compound; case; theory; remark; result
a free-standing (010) film of 6 cation layers cut from polar orthorhombic (Pca21) HfO2; polar axis c, 2×1 cell, bare, doped with 2 Y for Hf and 1 O vacancy per 53 Å² cell, dopants in the middle layers; PBEsol on r²SCAN+rVV10 geometries; "not checked against measurements; includes the doped film's leaving its phase; its sign can depend on which middle layer the dopants took"; Δ(ΔE_vac) on doping (higher minus lower vacuum-level face of the undoped film) -0.34 eV
free-standing (111) slab of polar orthorhombic (Pca21) ZrO2 with 6 cation layers; polar axis c, with 1 × (OH⁻ added on the positive face and H⁺ added on the negative face), doped with 1 Si for Zr per 46 Å² cell, dopants in the outermost cation layer at the polarization's negative face; LDA on r²SCAN+rVV10 geometries; "not checked against measurements; includes a lasting rearrangement of the host; sensitive to the arrangement of H"; ΔE_vac(doped) − ΔE_vac(undoped) with ΔE_vac taken as positive minus negative polar face -0.78 eV